Simulation summary

Crystal  Symmetry  Case  Theory  Remark  Result  lab value
orthorhombic Ge2Si2C  #44  Al at the Si position (site 1 of 4), sublattice concentration 1/20  GFN1-xTB (tight binding)  -  DOS within ~0.4 eV of EF 0.154 states/eV per atom  -
tetragonal ZrTi4Fe5  #123  neutral vacant Ti site (site 1 of 2), calculated in a cell of 40 atoms  BEEF-vdW  -  DOS within ~0.4 eV of EF 0.572 states/eV per atom  -
magnetite (Fe3O4)  -  -  MS1  -  DOS within ~0.4 eV of EF 0.427 states/eV per atom; degree of spin polarisation around EF -98.50 %; largest local magnetic moment (spin contribution) 4.062 Bohr magnetons  ordered moment = 3.7 μB (powder, for Fe, 298 K, B (octahedral) site, room temperature uncertain)
D022 TaAl3  #139  Be at the Al position (site 1 of 2), 3.7% Be substitution  DFT (LDA)  -  DOS within ~0.4 eV of EF 0.206 states/eV per atom  -
HfTi2SnS8  C2/m  -  DFT (r2SCAN)  -  DOS within ~0.4 eV of EF 0.130 states/eV per atom  -
hexagonal AlB2  #191  -  HSEsol  -  DOS within ~0.4 eV of EF 0.112 states/eV per atom  -
hexagonal Hf3C2Si  #194  neutral vacant Si site, calculated in a cell of 36 atoms  DFT (PBEsol)  -  DOS within ~0.4 eV of EF 0.280 states/eV per atom  -
tetragonal HfTiIr2Co2Zn2  #115  neutral vacant Co site, calculated in a cell of 32 atoms  r2SCAN+rVV10  -  DOS within ~0.4 eV of EF 0.374 states/eV per atom  -
LaIrPtGa2  Cmme  Sn substituting for Ga (5-fold site), 1 in 12  AM05  -  DOS within ~0.4 eV of EF 0.543 states/eV per atom  -
cubic Pt7Cu  #225  Sn at the Pt position (next to 2 Cu and 10 Pt), sublattice concentration 1/28  HSEsol  -  DOS within ~0.4 eV of EF 0.719 states/eV per atom  -
orthorhombic Mg3Al  #69  -  DFT (r2SCAN)  -  DOS within ~0.4 eV of EF 0.375 states/eV per atom  -
cubic Ca4MgAu  #216  Cu at the Mg position, sublattice concentration 1/4  DFT (PBEsol)  -  DOS within ~0.4 eV of EF 0.920 states/eV per atom  -
hexagonal Ag2Sn  #189  -  r2SCAN+SOC  -  DOS within ~0.4 eV of EF 0.297 states/eV per atom  -
A15 Mo3Si  Pm-3n  -  DFT (PBEsol)  -  DOS within ~0.4 eV of EF 0.449 states/eV per atom  -
orthorhombic Ti2NbCo3  #74  -  DFT (r2SCAN)  -  DOS within ~0.4 eV of EF 0.732 states/eV per atom  -
cubic Pd2NiZn  #225  neutral vacant Zn site, calculated in a cell of 32 atoms  r2SCAN+rVV10  doubtful: the run may have ended in a false, metastable or unconverged electronic or spin state  DOS within ~0.4 eV of EF 0.778 states/eV per atom; degree of spin polarisation around EF -72.88 %; total magnetic moment per cell 8.096 Bohr magnetons; largest local magnetic moment (spin contribution) 0.913 Bohr magnetons  -